Calculated properties

Compound & System & Functional & Remark & Energy of the final state relative to the neutral passivated site alone and H2 in the gas [eV] \\
\hline
•Si≡(Ge,O,Si) dangling bond near the interface of the HfO2/SiO2/Si0.5Ge0.5(001) stack with the Si0.5Ge0.5 strained to Si & 0.4 Å into the Si0.5Ge0.5 from interface 4, the lower (001) face of Si0.5Ge0.5 against SiO2, total charge 0, reaction: Si-H + H′2 → Si-H′ + HH′ & r²SCAN & one path at one site in one model; the products have a lower arrangement; the same calculation in HSE06 missed its lab check & 0.50 \\